{"compound": "CsKAgScCl6", "space_group": "F-43m", "method": "optB88-vdW", "remark": "doubtful: it includes the strain energy of another functional's geometry", "formation energy [eV/atom]": -2.17}
{"compound": "TaTiGe2Si2", "space_group": "F222", "method": "MACE-MPA-0 (machine-learned potential)", "formation energy [eV/atom]": -0.40}
{"compound": "AuMnSi", "space_group": "F-43m", "method": "DFT (PBE)", "formation energy [eV/atom]": 0.04}
{"compound": "Hf2SeTe3", "space_group": "P3m1", "method": "r2SCAN+rVV10", "formation energy [eV/atom]": -0.95}
{"compound": "alpha-silver(II) fluoride", "space_group": "Pbca", "experiment": "formation enthalpy = -354 kJ/mol (298.15 K)", "method": "DFT-LDA", "remark": "doubtful: it includes the strain energy of another functional's geometry", "formation energy [eV/atom]": -1.21}
{"compound": "ReMoTe4", "space_group": "Pm", "method": "DFT-LDA", "remark": "doubtful: it includes the strain energy of another functional's geometry", "formation energy [eV/atom]": -0.05}
{"compound": "Al7P2As5", "space_group": "R3m", "method": "r2SCAN meta-GGA", "formation energy [eV/atom]": -0.66}
{"compound": "CaLa2HfZn4", "space_group": "R-3m", "method": "MACE-MPA-0 (machine-learned potential)", "formation energy [eV/atom]": -0.22}
{"compound": "Pr3Ni6Si2", "space_group": "Im-3m", "method": "DFT (PBE)", "formation energy [eV/atom]": -0.51}
{"compound": "Ti2MnRu", "space_group": "P4/mmm", "method": "DFT-LDA", "formation energy [eV/atom]": -0.55}
{"compound": "SnGeTe2", "space_group": "Pmn2_1", "method": "rev-vdW-DF2", "formation energy [eV/atom]": -0.16}
{"compound": "ZrGe5N8", "space_group": "R-3m", "method": "PET-OMat-S+D3(BJ) (machine-learned potential)", "formation energy [eV/atom]": -0.28}
{"compound": "KCaZrNbO6", "space_group": "F-43m", "method": "DFT (PBEsol)", "formation energy [eV/atom]": -2.93}
{"compound": "TaMoS3Se", "space_group": "P3m1", "method": "PET-OMat-S (machine-learned potential)", "remark": "doubtful: it includes the strain energy of another functional's geometry", "formation energy [eV/atom]": -0.86}
{"compound": "Mn2Co3Ni3", "space_group": "P-4m2", "method": "MACE-MPA-0 (machine-learned potential)", "formation energy [eV/atom]": -0.04}
{"compound": "MgZnZr4O10", "space_group": "Amm2", "method": "SevenNet-0 (machine-learned potential)", "formation energy [eV/atom]": -3.01}
{"compound": "K4BiAsO5", "space_group": "Amm2", "method": "SCAN", "remark": "doubtful: it includes the strain energy of another functional's geometry", "formation energy [eV/atom]": -1.48}
{"compound": "Na2YAuCl6", "space_group": "Fm-3m", "method": "DFT (PBE)", "formation energy [eV/atom]": -1.47}
{"compound": "PrAlGe", "space_group": "I4_1md", "method": "r2SCAN meta-GGA", "formation energy [eV/atom]": -0.84}
{"compound": "CsMnBO3", "space_group": "P2_13", "method": "PBE+U", "formation energy [eV/atom]": -2.41}
{"compound": "PbSi3C2Ge2", "space_group": "P3m1", "method": "PBEsol+D3", "formation energy [eV/atom]": 0.54}
{"compound": "ScGaAl2N4", "space_group": "P-42m", "method": "DFT (PBEsol)", "formation energy [eV/atom]": -1.26}
{"compound": "Fe2RuNi2", "space_group": "R-3m", "method": "DFT-LDA", "remark": "doubtful: it includes the strain energy of another functional's geometry", "formation energy [eV/atom]": 0.12}
{"compound": "CoFe", "space_group": "P3m1", "method": "MACE-MPA-0 (machine-learned potential)", "formation energy [eV/atom]": 0.07}
{"compound": "HfTa3Si2Ge2", "space_group": "Pm", "method": "DFT (PBE)", "formation energy [eV/atom]": -0.32}
{"compound": "CaMn2Se3", "space_group": "P-3m1", "method": "PBE+D2", "remark": "not the ground state; doubtful: it includes the strain energy of another functional's geometry", "formation energy [eV/atom]": -0.91}
{"compound": "Al3GaPAs3", "space_group": "Pmm2", "method": "DFT-LDA", "formation energy [eV/atom]": -0.48}
{"compound": "VMoSeTe3", "space_group": "P-3m1", "method": "RPBE", "remark": "doubtful: it includes the strain energy of another functional's geometry", "formation energy [eV/atom]": -0.29}
{"compound": "K5RbS6", "space_group": "Amm2", "method": "PET-OMAD-S (machine-learned potential)", "formation energy [eV/atom]": -0.96}
{"compound": "NaAg4Br5", "space_group": "C2/m", "method": "revTPSS", "remark": "doubtful: it includes the strain energy of another functional's geometry", "formation energy [eV/atom]": -0.54}
{"compound": "KAsTe2", "space_group": "P4/mbm", "method": "r2SCAN meta-GGA", "formation energy [eV/atom]": -0.30}
{"compound": "In2AsSb", "space_group": "P-4m2", "method": "DFT (PBE)", "formation energy [eV/atom]": -0.16}